DFT results

Calculations on the band of the skeletal bend at Hf bonded to three Cl and three O (mixed with the bend of OH bonded to three Hf; antisymmetric Hf-O stretch of O bonded to three Hf; one mode per cell) at the reacting site after the step O-H* + HfCl4 → O-HfCl3* + HCl on HfO2(001) (monoclinic, hydroxylated, 7.6 bridging OH/nm²) (cell area 1.1 nm²) with r²SCAN+rVV10 (remark: not checked against measurements; the product may have lower forms; less sure, as it couples to atoms that were held) yield an IR band intensity per simulation cell (electric field along the surface normal) of 7.3 km/mol.
With LDA on r²SCAN+rVV10 geometries, we obtain for Fe on the Ti site at the 180° ferroelectric domain wall on the (100) plane in tetragonal PbTiO3 (a and b fixed to the SrTiO3 lattice, q = -1, defect site (0.5, 0.5, 0.5) in the paraelectric reference cell, 65 Å² of wall per defect) (remark: not checked against measurements; uncorrected for its images' field, which can attract the wall) a binding energy between defect and domain wall, E_b > 0 for attraction of 0.054 eV and an abs(ΔE) between the two domains of 0.002 eV.
Calculations on Cu diffusion along the (11-23)[1-100] symmetric tilt grain boundary in hcp Ru with GGA-PBEsol (remark: the same calculation in r2SCAN missed its lab check) yield a migration energy of the Cu–vacancy pair on Ru sites along [1-100] of 1.27 eV, a migration energy of the Cu–vacancy pair on Ru sites along [11-2-2] of 1.33 eV, a copper interstitial or interstitialcy migration barrier in the [1-100] direction of 0.53 eV and a copper interstitial or interstitialcy migration barrier in the [11-2-2] direction of 1.34 eV.
Calculations on the etch step (*O)2SiF2 + H(g) → (*O)SiHF2 + *O• (H• breaking the Si-O back bond, from the Si side; once the site has reacted with 1 HF) on alpha-cristobalite SiO2 (101) surface bearing 4.9 F per square nanometre (1.63 nm² surface cell) with HSE06-D3(BJ)//r²SCAN+rVV10 (remark: not checked against measurements) yield an E_ads of the reactant prior to reaction (more negative = stronger binding) of -0.04 eV and a reaction energy from the separated reactants to the product, at the best site found of 1.74 eV.
With LDA on PBEsol geometries, we obtain for randomly distributed O interstitials in tetragonal titanium monoaluminide (No. 123) (2.9 for every 100 atomic sites of the perfect crystal) a Fermi-level DOS per atom of 0.85 states/(eV atom).
With PBEsol + dilute-defect thermodynamics, we obtain for cubic Al2Y (No. 227) (0.2 at% Al above stoichiometry) (remark: the same calculation in r2SCAN missed its lab check on diffusion in compounds) a Q_eff (E_f + E_m) for diffusion via Al vacancies at 300 °C of 3.03 eV, a Q_eff (E_f + E_m) for diffusion via Y vacancies at 300 °C of 1.44 eV, an Arrhenius activation energy of Al antisite-vacancy pair diffusion at 300 °C, including defect formation and migration of 2.23 eV, an Arrhenius activation energy of Y antisite-vacancy pair diffusion at 300 °C, including defect formation and migration of 6.51 eV, an effective diffusion activation energy at 300 °C, divacancy mechanism, including formation and migration terms of 3.56 eV and an apparent activation energy for interstitial-mediated diffusion at 300 °C, Al interstitial, formation plus migration of 3.36 eV.
With RPBE-D3//r²SCAN+rVV10, we obtain for Mo(CO)6 adsorption on Si(100)-2×1 with a single H on each atom of every dimer (molecularly adsorbed at 0.85 per nm²) (remark: not checked against measurements) an energy of adsorption, negative when adsorption is favorable of -0.39 eV.
Calculations on the reaction N-H* + Hf(NEtMe)4 → N-Hf(NEtMe)3* + HNEtMe (Hf(NEtMe)4 = tetrakis(ethylmethylamido)hafnium) at a full inhibitor layer of acetylacetone (enol) (bound by Hacac + NH2* → C5H7O2* + NH3; 3.4 per nm²), less one molecule per cell, on amorphous Si3N4, surface groups: 4.3 NH2/nm² + 4.3 NH/nm² (supercell area 1.16 nm², p_gas = 10 Pa) with transition-state theory on r²SCAN+rVV10 (remark: not checked against measurements; crowded by its periodic images; from a constrained structure, not a true saddle; its edge-sharing tetrahedra may be unusually reactive; one patch of a glass that a learned potential made; the slab has a lower form; with estimated vibrations) yield a log10(r_net / s⁻¹) per site at 150 °C, competing reactions neglected of -23.6, a log10(r_net / s⁻¹) per site at 250 °C, competing reactions neglected of -20.0 and a log10(r_net / s⁻¹) per site at 350 °C, competing reactions neglected of -17.5.